DFT results

formula & system & theory & remark & result \\
\hline
low-density non-crystalline InGaZnO$_4$ (mass density 5.53 g/cm³) & O atom (bonded to 2 In and 2 Zn; 3.53 Å from the defect) at an O vacancy with one H 2.7 Å away (charge -1; as H on metal; the missing O was bonded to 1 Ga and 2 Zn; the metals nearest to the vacant site are Ga at 1.4 Å, Zn at 1.8 Å, Ga at 2.9 Å, Zn at 3.4 Å and Ga at 3.7 Å) & DFT (r2SCAN) & such values missed their lab check; a learned potential made the glass; metals trap two of the electrons, and in HSE06 such forms are almost never as stable as charge +1 & nuclear quadrupole coupling constant C_Q of ¹⁷O -3.35 MHz; asymmetry parameter η of the electric field gradient tensor 0.65 \\
amorphous In-Ga-Zn oxide (In:Ga:Zn = 1:4:1) & O atom (bonded to 3 Ga; 2.10 Å from the defect) at an O vacancy holding one H (charge -1; as H on metal; the missing O was bonded to 3 Ga; nearest metals Ga at 1.7 Å, Ga at 1.7 Å, Ga at 1.7 Å, Ga at 3.5 Å and Ga at 3.7 Å) & LAK on r2SCAN geometries & such values missed their lab check; a learned potential made the glass; metals trap two of the electrons, and in HSE06 such forms are almost never as stable as charge +1 & nuclear quadrupole coupling constant C_Q of ¹⁷O 5.89 MHz \\
gallium zinc oxide (amorphous, 2 Ga per 1 Zn) & O atom (bonded to 3 Ga; 3.28 Å from the defect) at an O vacancy (charge +2; the missing O was bonded to 2 Ga and 1 Zn; nearest metals Zn at 2.2 Å, Ga at 2.9 Å, Ga at 3.4 Å, Ga at 3.4 Å and Zn at 3.4 Å) & LAK on r2SCAN geometries & such values missed their lab check; a learned potential made the glass; includes a lasting rearrangement of the glass & nuclear quadrupole coupling constant C_Q of ¹⁷O 5.88 MHz \\
amorphous In-Ga-Zn oxide (In:Ga:Zn = 2:3:1) & O atom (bonded to 1 In and 2 Ga; to 1 In, 2 Ga and 1 Zn without the defect; 2.37 Å from the defect) at an O vacancy (charge +2; the missing O was bonded to 1 In and 2 Ga; nearest metals In at 1.9 Å, Ga at 2.5 Å, Ga at 2.6 Å, Ga at 3.0 Å and Ga at 3.3 Å) & HSE06 on r2SCAN geometries & such values missed their lab check; a learned potential made the glass & nuclear quadrupole coupling constant C_Q of ¹⁷O 4.51 MHz \\
amorphous In-Ga-Zn oxide (In:Ga:Zn = 3:1:1) & O atom (bonded to 3 In and 1 Ga; 2.72 Å from the defect) at an O vacancy holding two H (charge 0; as two H on metals; the missing O was bonded to 4 In; nearest metals In at 2.1 Å, In at 2.2 Å, In at 2.4 Å, In at 2.6 Å and In at 3.8 Å) & DFT (r2SCAN) & such values missed their lab check; a learned potential made the glass; the structure isn't a minimum in HSE06 & nuclear quadrupole coupling constant C_Q of ¹⁷O 1.59 MHz; asymmetry parameter η of the electric field gradient tensor 0.39 \\
amorphous phase of In-Ga-Zn-O with 2:1:1 cation stoichiometry & O atom (bonded to 2 In and 2 Zn at 1.99 to 2.21 Å), defect-free, quenched sample 8 & DFT (r2SCAN) & such values missed their lab check; a learned potential made the glass & nuclear quadrupole coupling constant C_Q of ¹⁷O -2.23 MHz; asymmetry parameter η of the electric field gradient tensor 0.72 \\
amorphous In-Ga-Zn oxide (In:Ga:Zn = 5:1:3) & O atom (bonded to 1 In, 1 Ga and 2 Zn; 2.59 Å from the defect) at an O vacancy with one H 3.8 Å away (charge -1; as H on metal; the missing O was bonded to 1 Ga and 2 Zn; the metals nearest to the vacant site are In at 1.6 Å, In at 1.8 Å, Zn at 1.9 Å, Zn at 3.5 Å and In at 3.6 Å) & DFT (r2SCAN) & such values missed their lab check; a learned potential made the glass; it may ionize in a larger cell; metals trap two of the electrons, and in HSE06 such forms are almost never as stable as charge +1 & nuclear quadrupole coupling constant C_Q of ¹⁷O -2.02 MHz; asymmetry parameter η of the electric field gradient tensor 0.57 \\
indium zinc oxide (amorphous, 2 In per 1 Zn) & O atom (bonded to 3 In at 2.04 to 2.15 Å), defect-free, quenched sample 6 & HSE06 on r2SCAN geometries & such values missed their lab check; a learned potential made the glass & nuclear quadrupole coupling constant C_Q of ¹⁷O 6.29 MHz \\
indium gallium oxide (amorphous, 1 In per 2 Ga) & O atom (bonded to 1 In and 2 Ga; 3.05 Å from the defect) at an O vacancy (charge 0; the missing O was bonded to 3 Ga; nearest metals Ga at 1.6 Å, Ga at 2.0 Å, Ga at 2.1 Å, In at 3.3 Å and Ga at 3.4 Å) & HSE06 on r2SCAN geometries & such values missed their lab check; a learned potential made the glass; includes a lasting rearrangement of the glass & nuclear quadrupole coupling constant C_Q of ¹⁷O 5.59 MHz \\
indium gallium oxide (amorphous, 1 In per 5 Ga) & O atom (bonded to 1 In and 3 Ga; to 2 In and 2 Ga without the defect; 2.50 Å from the defect) at an O vacancy (charge +2; the missing O was bonded to 1 In and 2 Ga; nearest metals In at 2.3 Å, Ga at 2.5 Å, Ga at 2.9 Å, Ga at 3.1 Å and Ga at 3.3 Å) & HSE06 on r2SCAN geometries & such values missed their lab check; a learned potential made the glass; includes a lasting rearrangement of the glass & nuclear quadrupole coupling constant C_Q of ¹⁷O 1.96 MHz \\
indium gallium oxide (amorphous, 2 In per 1 Ga) & O atom (bonded to 2 In and 1 Ga; 3.71 Å from the defect) at interstitial H (charge -1; as a hydroxyl; nearest metals Ga at 2.4 Å, In at 2.5 Å, In at 2.7 Å, In at 2.7 Å and In at 2.8 Å) & DFT (r2SCAN) & such values missed their lab check; a learned potential made the glass; metals trap two of the electrons, and in HSE06 such forms are almost never as stable as charge +1 & nuclear quadrupole coupling constant C_Q of ¹⁷O -4.32 MHz; asymmetry parameter η of the electric field gradient tensor 0.61 \\
gallium zinc oxide (amorphous, 5 Ga per 1 Zn) & O atom (bonded to 3 Ga; 3.36 Å from the defect) at interstitial H (charge -1; as a hydroxyl; nearest metals Ga at 2.4 Å, Ga at 2.5 Å, Ga at 2.5 Å, Ga at 2.7 Å and Ga at 2.9 Å) & DFT (r2SCAN) & such values missed their lab check; a learned potential made the glass; metals trap two of the electrons; includes a lasting rearrangement of the glass & nuclear quadrupole coupling constant C_Q of ¹⁷O 5.34 MHz; asymmetry parameter η of the electric field gradient tensor 0.28 \\